First-principles data

r2SCAN gives Al2Zn2Ti3 (space group Cmmm, No. 65) a ratio of the second-greatest to the greatest of the three principal plasma energies of 0.71, a share of sunlight that a flat surface absorbs of 42 %, a transmittance of daylight through a film 200 nm thick of 0.00 %, a plasmonic quality −ε1/ε2 at 555 nm of 0.10, a reflectance at 555 nm of 54 % and a contrast of the reflectance between polarisations at 555 nm of 3 points. r²SCAN+rVV10 predicts that PbTe2 (space group I4/mcm, No. 140) (remark: only rough, in a semimetal) has a ratio of the second-greatest to the greatest of the three principal plasma energies of 1. r2SCAN gives Ca5Ir6O18 (space group Im-3) (remark: only rough, in a semimetal) a ratio of the second-greatest to the greatest of the three principal plasma energies of 0.88. r2SCAN predicts that TiHfN (space group Cmmm, No. 65) has a ratio of the second-greatest to the greatest of the three principal plasma energies of 0.57, a share of sunlight that a flat surface absorbs of 48 %, a transmittance of daylight through a film 10 nm thick of 28 %, a plasmonic quality −ε1/ε2 at 633 nm of 0.00, a reflectance at 633 nm of 47 % and a contrast of the reflectance between polarisations at 633 nm of 5 points. r2SCAN predicts that CoTmGe2 (space group Cmcm, No. 63) has a ratio of the second-greatest to the greatest of the three principal plasma energies of 0.87, a share of sunlight that a flat surface absorbs of 47 %, a transmittance of daylight through a film 10 nm thick of 37 %, a plasmonic quality −ε1/ε2 at 633 nm of 0.00, a reflectance at 633 nm of 42 % and a contrast of the reflectance between polarisations at 633 nm of 12 points. r2SCAN predicts that Sn2La4O (space group I4/mmm, No. 139) has a ratio of the second-greatest to the greatest of the three principal plasma energies of 1, a share of sunlight that a flat surface absorbs of 54 %, a transmittance of daylight through a film 10 nm thick of 35 %, a plasmonic quality −ε1/ε2 at 633 nm of 0.00, a reflectance at 633 nm of 41 % and a contrast of the reflectance between polarisations at 633 nm of 5 points. r2SCAN gives ThSi2-type YSi2 a ratio of the second-greatest to the greatest of the three principal plasma energies of 0.85, a share of sunlight that a flat surface absorbs of 32 %, a transmittance of daylight through a film 10 nm thick of 23 %, a plasmonic quality −ε1/ε2 at 633 nm of 0.60, a reflectance at 633 nm of 67 % and a contrast of the reflectance between polarisations at 633 nm of 13 points. r²SCAN+rVV10 gives NiSc2Si (space group Amm2, No. 38) a ratio of the second-greatest to the greatest of the three principal plasma energies of 0.40, a share of sunlight that a flat surface absorbs of 43 %, a transmittance of daylight through a film 10 nm thick of 29 %, a plasmonic quality −ε1/ε2 at 633 nm of 0.15, a reflectance at 633 nm of 57 % and a contrast of the reflectance between polarisations at 633 nm of 2 points.